{"formula": "a-In–Ga–Zn–O with cation ratio In:Ga:Zn = 3:1:1", "case": "O atom (bonded to 3 In and 1 Zn; to 3 In without the defect; 3.66 Å from the defect) at interstitial H (charge -1; as H on metal; nearest metals In at 1.9 Å, In at 2.0 Å, Zn at 2.7 Å, Ga at 2.9 Å and In at 3.4 Å)", "xc": "r2SCAN meta-GGA", "remark": "not checked against measurements; a learned potential made the glass; usually not the lowest form at this charge; without the cell's charged background, about 0.2 eV higher per unit of positive charge; with the core hole its sign may differ", "initial-state oxygen 1s core-electron binding energy minus its mean value in the film without defects [eV]": -0.66, "initial-state contribution to the O 1s binding energy shift, referenced to the same atom with no defect present [eV]": -0.01}
{"formula": "single N atom inserted into amorphous Mo2C", "case": "single cell, bottleneck of the minimum-barrier percolating pathway, d(Mo) = 1.95, 1.96, 2.03, 2.17 Å, no zero-point correction", "xc": "PBEsol on rescaled r2SCAN geometries", "remark": "not checked against measurements; for H in metallic glasses such barriers are mostly above the measured ones; a learned potential made the glass", "permeability activation energy EΦ per atom referenced to N2(g) [eV]": 0.94, "diffusion barrier [eV]": 2.34}
{"formula": "adsorbate-free Ni(111) surface", "case": "ordered monolayer of the carboxylic acid C7H5F9O2 (R-COOH → RCOO* + ½ H2, R = 1H,1H,2H,2H-perfluorohexyl), molecules packed at 3.21 per nm², 1 to a cell", "xc": "rev-vdW-DF2", "remark": "this kind of calculation missed its lab check; such tilts were far too large", "chain tilt angle from the surface normal [°]": 43}
{"formula": "ordered Hf0.5Zr0.5O2", "sg": "Pc, monoclinic", "case": "defect pair of C on the O site and Ta on the Hf site (CO–TaHf), polar o-phase, (001) planes stacked Hf/Zr/Hf/Zr, q = -3, O site with 2 × d(Hf–O) of 2.13–2.25 Å and 2 × d(Zr–O) of 2.13–2.26 Å", "xc": "r2SCAN meta-GGA", "Hf Bader charge (one atom, 3.8 Å from the defect center) [e]": 2.64, "Zr Bader charge (one atom, 4.2 Å from the defect center) [e]": 2.64, "O Bader charge (one atom, 4.4 Å from the defect center) [e]": -1.33}
{"formula": "Ni2Al3", "sg": "P-3m1, trigonal", "case": "S in an interstitial position (S_i), S on the Ni site with the host atom pushed off it, p(H2S) = p(H2) = 1 bar, assuming no compound formation", "xc": "r2SCAN meta-GGA", "remark": "not checked against measurements; the lowest interstitial has a host atom off its site, which may take a high barrier to reach; in the undisturbed crystal it would dissolve less, bind to vacancies more strongly and perhaps move faster", "log₁₀ ceq (dissolved S atoms per host atom, T = 100 °C)": -22.8, "log₁₀ ceq (dissolved S atoms per host atom, T = 400 °C)": -13.5, "log₁₀ ceq (dissolved S atoms per host atom, T = 800 °C)": -9.1}
{"formula": "aqueous cleavage of the Ge-Ge bond of Ge(OGeH3)(GeH3)2-GeH3 (a cluster model of germanium under its native oxide) by water", "case": "in pure water, 3 extra waters treated explicitly, direct reaction without adduct formation, not the most favorable pathway found", "xc": "r2SCAN-D4/SMD//B3LYP-D4", "remark": "this method missed its lab check; ωB97M-V's barriers for Ge and SiGe are far above those from measured etch rates", "ΔG‡(25 °C, largest rise from reactants or any earlier minimum) [kJ mol⁻¹]": 142.3}
{"formula": "ZrSi2", "sg": "Cmcm", "case": "In migration by the vacancy mechanism, on Si's site, paired with a vacancy of Si, axes c < a < b", "xc": "RPBE on r2SCAN geometries", "remark": "not checked against measurements", "impurity–vacancy binding energy (positive if attractive) [eV]": -0.07}
{"formula": "a-In–Ga–Zn–O with cation ratio In:Ga:Zn = 1:3:6", "case": "Zn atom (bonded to 4 O at 1.92 to 2.00 Å) (the higher in coupling of 2 such), melt-quench model no. 6, without defects", "xc": "LAK on r2SCAN geometries", "remark": "such values missed their lab check; a learned potential made the glass", "nuclear quadrupole coupling constant C_Q of ⁶⁷Zn [MHz]": -13.8}
{"formula": "cubic diamond (carbon)", "case": "Hg at a substitutional site (HgC), charge +1, spin 3/2, about Td symmetry, nucleus: C with 4 C at 1.52 to 1.54 Å, 3.66 Å from the atom with the most spin, mean of 12 alike", "xc": "HSE06 hybrid DFT", "principal ¹³C hyperfine coupling constant of smallest magnitude [MHz]": 1.63, "intermediate-magnitude principal value of the ¹³C hyperfine tensor [MHz]": 1.74, "largest-magnitude principal component of the carbon-13 HFC tensor [MHz]": 3.37, "core polarisation term of the ¹³C isotropic HFCC [MHz]": -0.44}
{"formula": "H_i in a-In-Ga-Zn-O (In:Ga:Zn = 1:4:1)", "case": "N = 174 atoms, sample 5", "xc": "HSE06 + transition-state theory with r2SCAN prefactors", "remark": "a learned potential made the glass; the activation energy is too high, to judge by measurements", "lg(D / cm² s⁻¹) at 100 °C for q = +1": -20.2, "lg(D / cm² s⁻¹) at 200 °C for q = +1": -16.1, "lg(D / cm² s⁻¹) at 300 °C for q = +1": -13.5, "lg(D / cm² s⁻¹) at 400 °C for q = +1": -11.6}
{"formula": "bare Rh(111) slab", "case": "reacted HI (split into I (on Rh) and H (on Rh)), 1.01 nm⁻² coverage", "xc": "r2SCAN on r2SCAN+rVV10 geometries", "remark": "other products may be lower", "work function after adsorption [eV]": 4.86}
{"formula": "monoclinic hafnium(IV) oxide", "case": "defect pair of In on the Hf site and S on the O site (InHf–SO), defect charge +3, O site with CN = 4, host d(O–Hf) = 2.14–2.25 Å", "xc": "r2SCAN meta-GGA", "Hf Bader charge (one atom, 3.3 Å from the defect center) [e]": 2.58, "O Bader charge (one atom, 3.5 Å from the defect center) [e]": -1.38, "Hf Bader charge (one atom, 3.6 Å from the defect center) [e]": 2.61, "O Bader charge (one atom, 3.6 Å from the defect center) [e]": -1.33, "O Bader charge (one atom, 3.9 Å from the defect center) [e]": -1.37, "O Bader charge (one atom, 4.0 Å from the defect center) [e]": -1.32}